DFT results

With DFT (PBEsol), we obtain for the band of the bend of OH bonded to Si (mixed with the Si-O stretch of OH bonded to Si; motion of the slab's own bonds; one mode per cell) at the reacting site before the step O-H* + RuCp2 → O-Ru(C5H5)* + CpH on Q³ α-cristobalite SiO2(101) surface (4.9 SiOH nm⁻²) (lateral cell size 1.6 nm²) (remark: not checked against measurements) an integrated IR absorption intensity per cell, polarised along the surface normal of 11 km/mol.